Simulation summary

Calculations on CsK4CuO2Se (P4/mmm) (uniaxial strain ∥ [001]: -1.5%) with HISS yield a calculated direct band gap of 3.162 eV.
With mBJ, we obtain for NaIn2GaI4 (P2/m) (+1.5% uniaxial strain along [001], other dimensions held) a calculated direct band gap of 1.902 eV.
Calculations on K2BiO3F (I4mm) (same cell size and shape as K2NbO3F) with HSE06 yield a calculated direct band gap of 2.119 eV.
With HISS, we obtain for LuScTe2BrCl (Pmm2) (+1.5% equibiaxial strain in (001)) a calculated direct band gap of 2.196 eV.